The (100) surface plane of ZrNbGa (space group P4/nmm) (3.8 Å thick) was studied in optB88-vdW (remark: doubtful: it includes the strain energy of another functional's geometry), where its surface energy equals 2.07 J/m2.
La3Pt7Ag2 (space group C2/m) was studied in SG4, where its density of states within about 0.4 eV of the Fermi level equals 0.574 states/eV per atom.